Computed values

## rhombohedral Rb2K2ZnAs2 (R-3m)
r2SCAN+rVV10 shifted to the HSE06 gap results
refractive index at long wavelengths: 2.26
electronic permittivity: 5.12
refractive index at 589 nm: 2.71
birefringence at long wavelengths: 0.450
birefringence at 589 nm: 0.691
onset of direct absorption at 1 per μm: 2.15 eV